crystal; symmetry; theory; result
Pd₂O₃ (palladium(III) oxide); C2/m; DFT (r2SCAN); largest spin moment within a sphere 0.38 μB
LaNiB₃O₇; Cmme; r²SCAN+U; "largest spin moment within a sphere 1.68 μB; mean spin splitting in the top 1 eV of filled states 0.015 eV; mean spin splitting in the bottom 1 eV of empty states 0.006 eV; best other order less best altermagnet 0.1 meV per magnetic atom"